r2SCAN gives LaRh6Si4 in P-6m2 a dimensionless electron–phonon coupling (EPC) strength λ of 0.22, a percentage of the electron-phonon coupling constant λ from the three lowest branches of 14 %, a superconducting transition temperature of 0.00 K, a superconducting Tc from anisotropic theory of 0.00 K, a phonon-enhanced Sommerfeld coefficient of 9.8 mJ/(K² mol of formula units) and a D(E_F) including both spins of 0.31 per eV per atom. r2SCAN predicts that CoGe2 in Cmce has a dimensionless electron–phonon coupling (EPC) strength λ of 0.23, a percentage of the electron-phonon coupling constant λ from the three lowest branches of 14 %, a superconducting transition temperature of 0.00 K, a superconducting Tc from anisotropic theory of 0.00 K, a phonon-enhanced Sommerfeld coefficient of 2.9 mJ/(K² mol of formula units) and a D(E_F) including both spins of 0.34 per eV per atom. r2SCAN predicts that TbIr2Si2 in I4/mmm has a dimensionless electron–phonon coupling (EPC) strength λ of 0.35, a percentage of the electron-phonon coupling constant λ from the three lowest branches of 29 %, a superconducting transition temperature neglecting 4f magnetic moments of 0.12 K, an anisotropic-gap critical temperature with the 4f electrons treated as non-magnetic of 0.17 K, a McMillan T_c neglecting 4f magnetic moments of 0.14 K and a superconducting T_c^AD with 4f magnetism ignored of 0.14 K. r2SCAN predicts that Zr3ZnN in Cmcm has a dimensionless electron–phonon coupling (EPC) strength λ of 0.52, a percentage of the electron-phonon coupling constant λ from the three lowest branches of 32 %, a superconducting transition temperature of 1.5 K, a superconducting Tc from anisotropic theory of 1.8 K, a T_c^McMillan of 1.7 K and an Allen-Dynes superconducting critical temperature of 1.8 K. r2SCAN predicts that ErCo2B2 in I4/mmm has a dimensionless electron–phonon coupling (EPC) strength λ of 0.25, a percentage of the electron-phonon coupling constant λ from the three lowest branches of 25 %, a superconducting transition temperature neglecting 4f magnetic moments of 0.00 K, an anisotropic-gap critical temperature with the 4f electrons treated as non-magnetic of 0.00 K, a phonon-enhanced Sommerfeld coefficient of 4.3 mJ/(K² mol of formula units) and a D(E_F) including both spins of 0.30 per eV per atom. PBEsol + spin-orbit coupling predicts that titanium diantimonide (TiSb2) in I4/mcm has a dimensionless electron–phonon coupling (EPC) strength λ of 0.10, a percentage of the electron-phonon coupling constant λ from the three lowest branches of 26 %, a superconducting transition temperature of 0.00 K, a superconducting Tc from anisotropic theory of 0.00 K, a phonon-enhanced Sommerfeld coefficient of 1.5 mJ/(K² mol of formula units) and a D(E_F) including both spins of 0.20 per eV per atom. r2SCAN predicts that MgAgAu2 in I4/mmm has a dimensionless electron–phonon coupling (EPC) strength λ of 0.27, a percentage of the electron-phonon coupling constant λ from the three lowest branches of 44 %, a superconducting transition temperature of 0.00 K, a superconducting Tc from anisotropic theory of 0.00 K, a phonon-enhanced Sommerfeld coefficient of 3.2 mJ/(K² mol of formula units) and a D(E_F) including both spins of 0.27 per eV per atom. r2SCAN gives Ni2ZnAl in P4/mmm a dimensionless electron–phonon coupling (EPC) strength λ of 0.27, a percentage of the electron-phonon coupling constant λ from the three lowest branches of 52 %, a superconducting transition temperature of 0.00 K, a superconducting Tc from anisotropic theory of 0.00 K, a phonon-enhanced Sommerfeld coefficient of 5.8 mJ/(K² mol of formula units) and a D(E_F) including both spins of 0.49 per eV per atom. r2SCAN gives Sc3GeSe2 in Immm a dimensionless electron–phonon coupling (EPC) strength λ of 0.22, a percentage of the electron-phonon coupling constant λ from the three lowest branches of 13 %, a superconducting transition temperature of 0.00 K, a superconducting Tc from anisotropic theory of 0.00 K, a phonon-enhanced Sommerfeld coefficient of 5.4 mJ/(K² mol of formula units) and a D(E_F) including both spins of 0.31 per eV per atom. PBEsol predicts that Ni5Pt in Cmmm has a minority-spin electron-phonon coupling constant λ of 0.36 and an electron–phonon transport coupling constant λ_tr for minority-spin carriers of 0.39. r2SCAN predicts that Heusler Cu2HfAl has a dimensionless electron–phonon coupling (EPC) strength λ of 0.33, a percentage of the electron-phonon coupling constant λ from the three lowest branches of 59 %, a superconducting transition temperature of 0.00 K, a superconducting Tc from anisotropic theory of 0.00 K, a phonon-enhanced Sommerfeld coefficient of 3.6 mJ/(K² mol of formula units) and a D(E_F) including both spins of 0.29 per eV per atom. PBEsol + spin-orbit coupling predicts that Sc2Pt in Pnma has a dimensionless electron–phonon coupling (EPC) strength λ of 0.50, a percentage of the electron-phonon coupling constant λ from the three lowest branches of 23 %, a superconducting transition temperature of 0.85 K, a superconducting Tc from anisotropic theory of 0.98 K, a T_c^McMillan of 1.0 K and an Allen-Dynes superconducting critical temperature of 1.1 K.